Calculated properties

r2SCAN+rVV10 gives a single Si adatom on the Pt(111) surface (remark: the program warned about an electronic state) a distance to the nearest Pt atom (at the easiest hop's saddle) of 2.26 Å, a height above the clean surface's outermost atom (at the easiest hop's saddle) of 1.71 Å, a Bader charge (at the easiest hop's saddle) of 1.21 e and a magnitude of its Hirshfeld spin moment (at the easiest hop's saddle) of 0.00 μB.